Simulation summary

According to harmonic transition-state theory on r2SCAN+rVV10//rev-vdW-DF2, (CH<sub>3</sub>)<sub>3</sub>CNH<sub>2</sub>* + O* → CH<sub>3</sub>C(CH<sub>2</sub>)(CH<sub>3</sub>)NH<sub>2</sub>* + OH* over Mo(110) at an O precoverage of 10.7 per nm² (1.12 nm² cell) (remark: the same calculation in rev-vdW-DF2 missed its lab check on clean surfaces' barriers; the layer has a lower arrangement that the search missed; the layer rearranges into a higher form than its reference, and a lower one may exist; may be too fast, as any rise to the separated fragments isn't counted) has a log10 of the forward rate coefficient in s⁻¹ per surface site at 200 °C, for unit coverages of the reactants of -2.5, a log10 of the forward rate coefficient in s⁻¹ per surface site at 300 °C, for unit coverages of the reactants of 0.1 and a log10 of the forward rate coefficient in s⁻¹ per surface site at 400 °C, for unit coverages of the reactants of 1.9.

According to RPBE on r2SCAN geometries, a Sb substitutional on Zr (SbZr) in ZrC (zirconium carbide) (Fm-3m, no. 225) (remark: not checked against measurements) has a heat of solution of antimony (references: bulk Sb and bulk Zr) of 6.43 eV.

At the rev-vdW-DF2 + harmonic transition-state theory level, outward diffusion of F at the Si-terminated IrSi(011) surface (axes b < a < c, the most weakly bound atom of an adsorbed layer of 5.1 F atoms/nm² (4 per cell), with the others left on the surface, from its most stable site 2.15 to 4.3 Å deep to that up to 2.15 Å deep) (remark: not checked against measurements; a whole plane shifted sideways, so it may depend on the slab's size) shows a log₁₀[k(200 °C)/s⁻¹] of 6.2, a log₁₀[k(300 °C)/s⁻¹] of 7.3 and a log₁₀[k(400 °C)/s⁻¹] of 8.2.

At the r2SCAN level, an O atom (bonded to 2 Ga and 1 Zn; 2.79 Å from the defect) at interstitial H (charge -1; as H on metal; nearest metals Ga at 1.5 Å, Zn at 2.2 Å, Ga at 2.7 Å, Ga at 3.2 Å and Zn at 3.7 Å) in a-GaZnO (Ga:Zn = 2:1) (remark: such values missed their lab check; a learned potential made the glass; usually not the lowest form at this charge) shows a C_Q(¹⁷O) of 5.11 MHz and an EFG asymmetry parameter η of 0.53.

At the r2SCAN level, interfacial S at coincident Ru(0001)/TaN(0001) (WC type, Ta-terminated) (most stable interstitial site, one solute atom per 1.01 nm², matched at 16:13 surface cells, rotated by 13.9°, TaN strained by 2.2% and 2.2%) (remark: not checked against measurements; an idealized interface, with no sites tried inside the TaN) shows an energy change on moving the solute from a substitutional site in bulk Ru to the segregation site of -1.11 eV.

According to RPBE//r2SCAN+rVV10, the reaction I(g) → I(surface) on aluminum (100) surface, bare before adsorption, with 0.8 × 10¹⁴ I atoms/cm² adsorbed (1.27 nm² cell) (remark: r2SCAN+rVV10 missed its lab check) has a coverage-averaged reaction energy, 0 → this coverage of -1.99 eV.

According to r2SCAN molecular dynamics, one impact of a neutral 15 eV Ar atom on chlorinated monoclinic HfO2(-111), with 2.3 terminal Cl and 6.9 bridging Cl per nm² (incident along the normal, aimed at a point 0.1 Å from the middle of the widest gap between the top atoms, on a line that passes 0.14 Å from O 0.6 Å below the top and 1.89 Å from Hf 0.1 Å below the top, slab at 0 K, depths below the host's highest atom, negative above it) (remark: one trajectory, not a mean) has a projectile depth after 1.3 fs of -4.84 Å, a projectile depth after 8.9 fs of -4.19 Å, a projectile depth after 16.6 fs of -3.54 Å, a projectile depth after 24.3 fs of -2.91 Å, a projectile depth after 32.3 fs of -2.29 Å and a projectile depth after 43.1 fs of -1.59 Å.

At the transition-state theory on PBEsol with r2SCAN+rVV10's prefactor level, an indium adatom on zinc (0001) (remark: the same calculation in r2SCAN+rVV10 missed its lab check on barriers; only a scale, as the barrier is under 3 kT) shows a single-path hopping rate in the most favourable direction at 25 °C of 4.8e+11 s⁻¹, a single-path hopping rate in the most favourable direction at 100 °C of 5.3e+11 s⁻¹, a single-path hopping rate in the most favourable direction at 250 °C of 5.8e+11 s⁻¹ and a single-path hopping rate in the most favourable direction at 400 °C of 6.2e+11 s⁻¹.

According to rev-vdW-DF2, MoO<sub>2</sub>Cl<sub>2</sub>* dissociation to MoOCl<sub>2</sub>* + O* on the (110) face of Si-terminated Mo<sub>3</sub>Si carrying 7.4 CH<sub>3</sub> per nm² (1.35 nm² cell) (remark: this method missed its lab check on clean surfaces' barriers; the layer has a lower arrangement that the search missed; the barrier may be far too high, as the path may not begin at the reactant's lowest pose; the layer rearranges into a higher form than its reference, and a lower one may exist; the barrier may be far too high, as the top wasn't joined to the reactant; no saddle, as the path falls straight to the products) has an energy of the highest point on the proposed path relative to the gas-phase reactant of -0.52 eV.

At the binary-encounter-Bethe (BEB) theory on G0W0 levels//ωB97X-D3(BJ) level, gaseous Co(C2H4)2 (name: bis(ethylene)cobalt) (remark: not checked against measurements; spin-contaminated) shows a σ<sub>ion</sub> (total, electron impact, 50 eV) of 15.2 Å², a σ<sub>ion</sub> (total, electron impact, 70 eV) of 16.3 Å², a σ<sub>ion</sub> (total, electron impact, 100 eV) of 16.2 Å², a σ<sub>ion</sub> (total, electron impact, 200 eV) of 13.6 Å², a σ<sub>ion</sub> (total, electron impact, 500 eV) of 8.50 Å² and a σ<sub>ion</sub> (total, electron impact, 1000 eV) of 5.31 Å².

At the HSE06 level, the Hf-Ga pair (HfAl–GaAl) in sapphire (aluminum oxide) (charge 0, spin 1/2, about C3 symmetry, nucleus: O with 2 Al at 1.80 Å and 1 Hf at 2.04 Å, 2.42 Å from the atom with the most spin, mean of 3 alike) (remark: this charge is never the stable one) shows a p-projected spin magnetization within the atom's PAW sphere of 0.067 electrons.

According to r2SCAN, an O atom (bonded to 2 In and 1 Zn; to 1 In, 2 Ga and 1 Zn without the defect; 2.55 Å from the defect) at an O vacancy (charge +2; the missing O was bonded to 2 Ga and 1 Zn; nearest metals Zn at 2.2 Å, In at 2.5 Å, Ga at 2.7 Å, Ga at 3.0 Å and Zn at 3.2 Å) in amorphous 2:3:1 indium-gallium-zinc oxide (remark: not checked against measurements; a learned potential made the glass; without the cell's charged background, about 0.2 eV higher per unit of positive charge; with the core hole its sign may differ) has a ΔE<sub>B</sub>(O 1s, initial state) with respect to the pristine-film O average of -0.58 eV and an initial-state contribution to the O 1s binding energy shift, referenced to the same atom with no defect present of -0.34 eV.

According to r2SCAN+rVV10, the etch step *SnBr + HBr(g) → *SnBr-Br + H (on 1 O) (HBr splitting its H-Br bond; once the site has reacted with 1 HBr) on bare rutile SnO2(110) (1.29 nm² cell) (remark: sensitive to the slab's thickness; the saddle covers only a later part of the step) has a Sn-Br distance at the transition state (a bond that the reaction forms) of 2.86 Å, a bromine–hydrogen separation in the transition state for the bond that breaks of 1.55 Å and a TS imaginary frequency (lower bound) of 336 cm⁻¹.

At the HSE06 level, Fe on Ga's site next to interstitial Li in wurtzite GaN (P63mc) (charge +1, spin 5/2, about Cs symmetry, nucleus: N with 3 Ga at 1.94 to 1.95 Å and 1 Fe at 1.96 Å, 1.96 Å from the atom with the most spin, mean of 2 alike) shows an a<sub>iso</sub>(¹⁴N) of 4.85 MHz, an axial part b of the ¹⁴N hyperfine interaction (A∥ = a<sub>iso</sub> + 2b) of 1.01 MHz, a ¹⁴N quadrupole coupling constant e²qQ/h of -0.73 MHz, an EFG asymmetry parameter η of 0.10, an integrated spin magnetization in the atom's Voronoi volume of 0.169 electrons and a PAW-sphere s spin population of the atom of 0.009 electrons.

According to HSE06-D3(BJ) on r2SCAN+rVV10 geometries, an individual S atom on a defect-free, free-standing trigonal prismatic (1H) MoS<sub>2</sub> monolayer (remark: r2SCAN+rVV10 missed the one such barrier measured; bonds of the sheet break open; the guest pulls one of the sheet's atoms from its place; changing places with one of the sheet's atoms may be far easier; partly strain, at r2SCAN+rVV10's lattice constant) has an energy at the permeation saddle point (free-atom limit taken as zero) of 3.54 eV.

At the r2SCAN level, an O atom (bonded to 2 In and 1 Ga; 3.27 Å from the defect) at interstitial H (charge -1; as a hydroxyl; nearest metals Ga at 2.3 Å, In at 2.7 Å, In at 2.8 Å, In at 2.9 Å and In at 3.1 Å) in amorphous In-Ga oxide (In:Ga = 3:1) (remark: not checked against measurements; a learned potential made the glass; metals trap two of the electrons, and in HSE06 such forms are almost never as stable as charge +1; includes a lasting rearrangement of the glass; without the cell's charged background, about 0.2 eV higher per unit of positive charge; with the core hole its sign may differ) shows a ΔE<sub>B</sub>(O 1s, initial state) with respect to the pristine-film O average of -0.24 eV and an initial-state contribution to the O 1s binding energy shift, referenced to the same atom with no defect present of -0.09 eV.

According to DD-PBE0 on HSE06 geometries, Au on Si's site in 4H-SiC (P63mc) (4H polytype, charge -1, spin 1, on the hexagonal site of Si, about Cs symmetry, nucleus: Au with 4 C at 2.13 to 2.14 Å, part of the defect and with the most spin) (remark: the ground state is unsure) has an integrated spin magnetization in the atom's Voronoi volume of 0.447 electrons.

According to HISS, N replacing O, plus added H, near the interface of an amorphous Al<sub>2</sub>O<sub>3</sub> layer on amorphous InGaZnO<sub>4</sub> (0.2 Å into the amorphous InGaZnO4 from interface 1) (remark: one site in one model; includes a wider rearrangement of the stack; the passivant doesn't stay bonded at the defect; not checked against measurements) has an E<sub>b</sub>(H) at constant q = +3 (vs. free H atom, E<sub>b</sub> > 0 means bound) of 3.69 eV.

At the HSE06 level, Cu at a substitutional site (CuGe) in diamond-cubic germanium (Fd-3m, no. 227) (at the measured lattice, charge 0, spin 1/2, about Cs symmetry, nucleus: Ge with 4 Ge at 2.44 to 2.45 Å, 3.96 Å from the atom with the most spin, mean of 2 alike) (remark: probably depends on the cell's size; sensitive to the k-mesh; the isotropic part lacks core polarization) shows a ⁷³Ge Fermi contact hyperfine interaction of -3.40 MHz and an anisotropic ⁷³Ge hyperfine coupling constant b (A∥ = a + 2b) of -1.09 MHz.

According to r2SCAN, CuBe (Pm-3m) (in shear on (110) along [001], other stresses relaxed) (remark: not checked against measurements; in r2SCAN an instability sets in before the peak) has an engineering shear strain γ<sub>m</sub> corresponding to the stress maximum of 24.5 %.

At the harmonic transition-state theory on RPBE//rev-vdW-DF2 level, Al(C5H5)(N(CH<sub>3</sub>)<sub>2</sub>)2* decomposition to Al(N(CH<sub>3</sub>)<sub>2</sub>)2* and C5H5* on the Al/Ru-terminated RuAl(110) slab shows a base-10 logarithm of the per-site reverse rate constant in s⁻¹ at 300 °C and unit coverages of 6.9 and a log10 γ at 300 °C, γ = reaction probability per gas-surface collision of -1.2.

According to optB88-vdW//rev-vdW-DF2, CH<sub>3</sub>OH* dissociation to CH<sub>3</sub>O* and H* on the PhEt-covered Ru(10-15) surface (1.8 PhEt/nm²) (1.69 nm² cell, PhEt: ethylbenzene) (remark: the same calculation in rev-vdW-DF2 missed its lab check on clean surfaces' barriers; the clean surface's cell may differ in width) has a ΔE<sub>TS</sub> relative to the clean surface (gas-phase reference for both) of 0.26 eV.

At the HSE06 level, N on O's site in anatase TiO2 (I41/amd) (net spin 1 μB at charge +6 and 0 μB at charge +5, in a metastable form at charge +5) (remark: it has rearranged away from the named sites; one charge is never the lowest (negative U); an unsure charge correction; such energies were too low in their lab check) shows an E<sub>em</sub> for electron capture at q = +6 (vertical, if radiative) of 0.10 eV and a vertical absorption energy for exciting an electron from the defect at charge +5 to the conduction band of 3.60 eV.

At the rev-vdW-DF2 level, the band of the bend of OH bonded to Si (the 2nd highest in wavenumber of 3 such; one mode per cell) at the reacting site after the step O-H* + SiMe3(NC4H8) → O-SiMe2(NC4H8)* + CH4 on amorphous SiO<sub>2</sub> slab bearing 4.1 OH per square nanometer of surface (1.5 nm² cell) (remark: not checked against measurements; one small patch, and a learned potential made the glass; the product may have lower forms) shows an IR intensity per cell with the field normal to the surface of 15 km/mol.

At the r2SCAN ΔSCF on r2SCAN+rVV10 geometries level, a C atom (in C3H9Si; bonded to 3 H and Si; one of 3 alike) of the adsorbed product of the step SiMe3(NMe2) → SiMe3* + NMe2* on clean Au(111) (coverage 0.86 per nm²) (remark: not checked against measurements; the real surface's full reconstruction is left out; the product may have lower forms) shows a core-level C 1s binding-energy shift (relative to C bonded to 3 H and Si in gaseous SiMe3(NMe2), after adding the adsorbate-free surface's work function) of -0.92 eV, an initial-state contribution to ΔE<sub>B</sub>(C 1s), referred to the vacuum level by adding the adsorbate-free slab's work function, relative to the C site with one Si and 3 H neighbors in (CH3)3SiN(CH3)2(g) of 1.11 eV and a relaxation contribution to the C 1s XPS chemical shift (referenced to C with 3 H and one Si as bonded neighbors in TMSDMA vapor, work function of the surface before adsorption added) of -2.03 eV.

According to PBEsol on r2SCAN+rVV10 geometries, a free-standing (110) slab of tetragonal (P42/nmc) ZrO<sub>2</sub> with 6 cation layers (indexed on a 3.6 × 3.6 × 5.2 Å cell, with 1 HCl taken up on each face per 26 Å² cell) (remark: not checked against measurements; it may have no barrier to the lower form; only metastable) has a surface energy σ (mean of both faces, relative to the crystal and free HCl at 0 K) of 0.78 J/m^2 and a relative energy ΔE taking the bulk m-phase (P21/c) and isolated HCl at 0 K as zero of 292.0 meV per cation.

At the rev-vdW-DF2 level, Si<sub>3</sub>H<sub>8</sub>* → SiH<sub>3</sub>SiH<sub>2</sub>* + SiH<sub>3</sub>* on the Ni/Si-terminated NiSi(111) surface with 0.6 iPr-dad nm⁻² preadsorbed (1.54 nm² cell, iPr-dad: 1,4-diisopropyl-1,4-diazabutadiene) (remark: this method missed its lab check on clean surfaces' barriers; a lower path, on which other bonds change too, may exist) shows a reverse barrier referenced to the products adsorbed separately of 1.96 eV and a transition-state energy relative to the gas-phase reactant of -0.16 eV.

According to r2SCAN molecular dynamics, one impact of a neutral 25 eV Cl atom on unterminated amorphous InGaZnO<sub>4</sub> (incident along the normal, on a line that passes 0.86 Å from O 2.0 Å below the top and 1.02 Å from Zn 2.0 Å below the top, slab at 0 K) (remark: one trajectory, not a mean; a learned potential made the glass) has a Cl projectile depth at deepest penetration (from the topmost host atom, positive downward) of 1.64 Å, a distance of closest approach between the projectile and any Ga atom of 2.16 Å, a distance of closest approach between the projectile and any In atom of 2.91 Å, a distance of closest approach between the projectile and any O atom of 1.40 Å, a distance of closest approach between the projectile and any Zn atom of 1.51 Å and a largest kinetic energy acquired by a recoiling O atom of the target of 4.12 eV.

At the HSE06 level, the Li-Zn pair (Li<sub>i</sub>–Zn<sub>Ga</sub>) in beta-gallium(III) oxide (C2/m, no. 12) (in its lowest form at each charge) (remark: not checked against measurements) shows an algebraically smallest eigenvalue of P<sub>ij</sub>, the elastic dipole tensor, in the 0 charge state (positive if the crystal expands) of 3.9 eV, an intermediate principal elastic dipole component, charge 0 (sign convention: positive = expansive) of 7.8 eV and a maximum eigenvalue of the elastic dipole tensor P<sub>ij</sub> for q = 0 (positive = expansive) of 15.0 eV.

At the ωB97M-V//ωB97X-D3(BJ) level, the bimolecular gas-phase exchange MoOF<sub>4</sub> + SiH<sub>2</sub>I<sub>2</sub> → MoOF<sub>3</sub>I + SiH<sub>2</sub>FI (remark: not checked against measurements) shows an enthalpy change from reactants to products at 298 K of -26.5 kJ/mol, a Gibbs free energy of reaction at 100 °C and 1 bar of -33.5 kJ/mol, a Gibbs free energy of reaction at 200 °C and 1 bar of -35.4 kJ/mol, a Gibbs free energy of reaction at 300 °C and 1 bar of -37.4 kJ/mol and a Gibbs free energy of reaction at 400 °C and 1 bar of -39.3 kJ/mol.

At the r2SCAN with a full core hole level, an O atom (neighbours Ga at 1.86 Å (which has 4 O), Ga at 2.04 Å (5 O), Zn at 2.14 Å (5 O), In at 2.41 Å (6 O); 2.33 Å from the defect) at an O vacancy (charge +2; the missing O was bonded to 2 Ga and 1 Zn; nearest metals Ga at 2.0 Å, Zn at 2.2 Å, Ga at 2.2 Å, Ga at 2.9 Å and Ga at 2.9 Å) in amorphous 1:3:2 indium-gallium-zinc oxide (1 eV broadening, energy scale calibrated to ZnO's measured peak) (remark: such values missed their lab check; a learned potential made the glass) shows a rising-edge energy at 0.25 Mb in the O K-edge absorption spectrum of 532.34 eV, a center of gravity of the O K-edge absorption from 528 to 548 eV of 538.11 eV, a 1st peak energy in O K-XANES (of 2 peaks) of 534.2 eV and an O K-edge absorption peak energy (2nd of 2 peaks) of 538.5 eV.

According to optB86b-vdW on r2SCAN geometries, interstitial Cr in Ta (P42/mnm) (remark: not checked against measurements) has an E<sub>sol</sub>(Cr) vs. bulk Cr of 2.34 eV.